Zn2SnSiAs4 (space group I-4); hybrid DFT (HSE06); theoretical VBM–CBM gap: 1.37 eV
Y2BiO2 (space group I4/mmm); DFT (r2SCAN); average volume per atom: 20.2 Å³ per atom
AlV3O9 (space group C2/c); DFT (r2SCAN); bulk modulus B: 50 GPa
Ta$_{2}$VRu (space group Fm-3m); DFT (r2SCAN); formation energy per atom: -0.32 eV/atom